DFT results

Compound; Case; Functional; Remark; Result
clean Al(111); ordered monolayer of the phosphonic acid C2H7O3P (R-PO(OH)2 → RPO3H* + ½ H2, R = ethyl), molecules packed at 4.84 per nm², 1 to a cell; r2SCAN+rVV10 on rev-vdW-DF2 geometries; "not checked against measurements; a thicker slab binds a little more weakly"; reaction energy per molecule (from the uncoated surface and the gas, negative if favourable) -2.57 eV
bare GaN(10-10); ordered monolayer of the phosphonic acid C6H6F9O3P (R-PO(OH)2 → RPO3H* + H*, R = 1H,1H,2H,2H-perfluorohexyl, H* on a surface anion), 3.04 molecules per nm², 1 per cell; rev-vdW-DF2; "not checked against measurements; protons moved, so the layer isn't quite the equation's product"; "reaction energy per molecule (from the uncoated surface and the gas, negative if favourable) -5.58 eV; reaction energy per area (from the uncoated surface and the gas, negative if favourable) -17.0 eV/nm²"
α-quartz SiO2(0001) with 9.7 geminal silanols per nm²; ordered monolayer of the aminosilane C10H16F9NSi (O-H* + R-SiMe2(NMe2) → O-SiMe2R* + HNMe2, R = 1H,1H,2H,2H-perfluorohexyl), 3.25 molecules per nm², 2 per cell; BEEF-vdW on rev-vdW-DF2 geometries; not checked against measurements; reaction energy per molecule (from the uncoated surface and the gas, negative if favourable) -0.05 eV
bare CoSi2(111), ending in a Si-Co-Si trilayer; ordered monolayer of the carboxylic acid C9H18O2 (R-COOH → RCOO* + ½ H2, R = octyl), 4.1 molecules per nm², 2 per cell; optB88-vdW on rev-vdW-DF2 geometries; not checked against measurements; reaction energy per molecule (from the uncoated surface and the gas, negative if favourable) -2.10 eV
bare TiN(100); ordered monolayer of the sulfonic acid C10H5F17O3S (R-SO3H → RSO3* + ½ H2, R = 1H,1H,2H,2H-perfluorodecyl), 3.2 molecules per nm², 2 per cell; rev-vdW-DF2; not checked against measurements; "reaction energy per molecule (from the uncoated surface and the gas, negative if favourable) -3.32 eV; reaction energy per area (from the uncoated surface and the gas, negative if favourable) -10.6 eV/nm²; work function of the uncoated surface 3.18 eV"
clean NiAl(110) surface; ordered monolayer of the phosphonic acid C10H6F17O3P (R-PO(OH)2 → RPO3H* + ½ H2, R = 1H,1H,2H,2H-perfluorodecyl), molecules packed at 3.46 per nm², 2 to a cell; BEEF-vdW on rev-vdW-DF2 geometries; not checked against measurements; "reaction energy per molecule (from the uncoated surface and the gas, negative if favourable) -2.76 eV; work function of the uncoated surface 4.91 eV"
bare tetragonal SrTiO3(001), SrO-ended; ordered monolayer of the alcohol C8H18O (R-OH → RO* + H*, R = octyl, H* on a surface anion), molecules packed at 4.95 per nm², 3 to a cell; r2SCAN+rVV10 on rev-vdW-DF2 geometries; not checked against measurements; reaction energy per molecule (from the uncoated surface and the gas, negative if favourable) -1.91 eV
clean rutile TiO2 (110) surface; ordered monolayer of the thiol C12H10S (R-SH → RS* + H*, R = biphenyl-4-yl, H* on a surface anion), molecules packed at 5.23 per nm², 2 to a cell; rev-vdW-DF2; "not checked against measurements; sensitive to the slab's thickness; not every molecule is bonded to the surface; protons moved, so the layer isn't quite the equation's product"; "reaction energy per molecule (from the uncoated surface and the gas, negative if favourable) -1.03 eV; reaction energy per area (from the uncoated surface and the gas, negative if favourable) -5.4 eV/nm²"
clean ZrN(100) surface; ordered monolayer of the amine C4H11N (R-NH2 → RNH2*, R = butyl), molecules packed at 4.77 per nm², 1 to a cell; optB88-vdW on rev-vdW-DF2 geometries; not checked against measurements; reaction energy per molecule (from the uncoated surface and the gas, negative if favourable) -1.36 eV
clean Co(0001); ordered monolayer of the carboxylic acid C12H24O3 (R-COOH → RCOO* + ½ H2, R = 11-hydroxyundecyl), molecules packed at 4.76 per nm², 1 to a cell; optB88-vdW on rev-vdW-DF2 geometries; not checked against measurements; reaction energy per molecule (from the uncoated surface and the gas, negative if favourable) -2.48 eV
bare hexagonal La2O3(0001); ordered monolayer of the amine C8H19N (R-NH2 → RNH2*, R = octyl), 4.99 molecules per nm², 2 per cell; r2SCAN+rVV10 on rev-vdW-DF2 geometries; not checked against measurements; reaction energy per molecule (from the uncoated surface and the gas, negative if favourable) -1.13 eV
clean AlN(10-10) surface; ordered monolayer of the thiol C11H24OS (R-SH → RS* + H*, R = 11-hydroxyundecyl, H* on a surface anion), molecules packed at 3.24 per nm², 1 to a cell; rev-vdW-DF2; not checked against measurements; "reaction energy per molecule (from the uncoated surface and the gas, negative if favourable) -3.89 eV; reaction energy per area (from the uncoated surface and the gas, negative if favourable) -12.6 eV/nm²"
clean W(110); ordered monolayer of the carboxylic acid C7HF5O2 (R-COOH → RCOO* + ½ H2, R = pentafluorophenyl), molecules packed at 4.04 per nm², 2 to a cell; BEEF-vdW on rev-vdW-DF2 geometries; not checked against measurements; "reaction energy per molecule (from the uncoated surface and the gas, negative if favourable) -2.29 eV; work function of the uncoated surface 5.05 eV"
clean Cu(100); ordered monolayer of C6H6O (R-OH → RO* + ½ H2, R = phenyl), molecules packed at 5.26 per nm², 2 to a cell; rev-vdW-DF2; not checked against measurements; "reaction energy per molecule (from the uncoated surface and the gas, negative if favourable) -0.69 eV; reaction energy per area (from the uncoated surface and the gas, negative if favourable) -3.6 eV/nm²; work function of the uncoated surface 4.81 eV"
clean Cu2O(111) surface; ordered monolayer of the carboxylic acid C7HF5O2 (R-COOH → RCOO* + H*, R = pentafluorophenyl, H* on a surface anion), molecules packed at 2.15 per nm², 2 to a cell; r2SCAN+rVV10 on rev-vdW-DF2 geometries; "not checked against measurements; a non-stoichiometric surface may be more stable; protons moved, so the layer isn't quite the equation's product; includes a rearrangement of the surface"; reaction energy per molecule (from the uncoated surface and the gas, negative if favourable) -2.07 eV
clean Rh(111); ordered monolayer of the carboxylic acid C12H22O2 (R-COOH → RCOO* + ½ H2, R = undec-10-enyl), molecules packed at 4.02 per nm², 1 to a cell; r2SCAN+rVV10 on rev-vdW-DF2 geometries; not checked against measurements; "reaction energy per molecule (from the uncoated surface and the gas, negative if favourable) -1.86 eV; work function of the uncoated surface 5.24 eV"
4H-SiC(0001), with one OH on each top Si atom; ordered monolayer of the silanetriol C12H25F3O3Si (O-H* + R-Si(OH)3 → O-Si(OH)2R* + H2O, R = 12,12,12-trifluorododecyl), molecules packed at 4.88 per nm², 2 to a cell; optB88-vdW on rev-vdW-DF2 geometries; "not checked against measurements; on the hexagonally stacked one of this polytype's two terraces; the silanes aren't cross-linked"; reaction energy per molecule (from the uncoated surface and the gas, negative if favourable) -1.16 eV
clean rutile GeO2 (110) surface; ordered monolayer of the sulfonic acid C18H38O3S (R-SO3H → RSO3* + H*, R = octadecyl, H* on a surface anion), molecules packed at 3.74 per nm², 2 to a cell; rev-vdW-DF2; "not checked against measurements; sensitive to the slab's thickness"; "reaction energy per molecule (from the uncoated surface and the gas, negative if favourable) -3.35 eV; reaction energy per area (from the uncoated surface and the gas, negative if favourable) -12.5 eV/nm²"
bare Ni(111); ordered monolayer of the phosphonic acid C11H25O4P (R-PO(OH)2 → RPO3H* + ½ H2, R = 11-hydroxyundecyl), 3.85 molecules per nm², 1 per cell; BEEF-vdW on rev-vdW-DF2 geometries; not checked against measurements; "reaction energy per molecule (from the uncoated surface and the gas, negative if favourable) -1.42 eV; work function of the uncoated surface 5.28 eV"
bare wurtzite ZnO(10-10); ordered monolayer of the amine C12H27N (R-NH2 → RNH2*, R = dodecyl), molecules packed at 4.47 per nm², 3 to a cell; rev-vdW-DF2; not checked against measurements; "reaction energy per molecule (from the uncoated surface and the gas, negative if favourable) -2.18 eV; reaction energy per area (from the uncoated surface and the gas, negative if favourable) -9.8 eV/nm²"
(110)-oriented silicon passivated with one hydrogen atom on each topmost atom; ordered monolayer of the alkene C8H8 (Si-H* + R-CH=CH2 → Si-CH2CH2R*, R = phenyl), molecules packed at 4.79 per nm², 2 to a cell; optB88-vdW on rev-vdW-DF2 geometries; not checked against measurements; reaction energy per molecule (from the uncoated surface and the gas, negative if favourable) -1.73 eV
clean Nb(110); ordered monolayer of the carboxylic acid C7H6O2 (R-COOH → RCOO* + ½ H2, R = phenyl), molecules packed at 3.72 per nm², 2 to a cell; r2SCAN+rVV10 on rev-vdW-DF2 geometries; "not checked against measurements; a carboxylate has bent over, and binds through its carbon too"; reaction energy per molecule (from the uncoated surface and the gas, negative if favourable) -3.76 eV
bare θ-TaN(0001), ending in Ta; ordered monolayer of the amine C4H11N (R-NH2 → RNH2*, R = butyl), 4.48 molecules per nm², 1 per cell; r2SCAN+rVV10 on rev-vdW-DF2 geometries; "not checked against measurements; the uncoated surface has a lower, rebuilt form"; reaction energy per molecule (from the uncoated surface and the gas, negative if favourable) -1.43 eV
clean RuAl(110) surface; ordered monolayer of the carboxylic acid C7HF5O2 (R-COOH → RCOO* + ½ H2, R = pentafluorophenyl), molecules packed at 2.66 per nm², 1 to a cell; r2SCAN+rVV10 on rev-vdW-DF2 geometries; "not checked against measurements; r2SCAN+rVV10's magnetism here may be an artefact"; "reaction energy per molecule (from the uncoated surface and the gas, negative if favourable) -1.79 eV; work function of the uncoated surface 4.81 eV"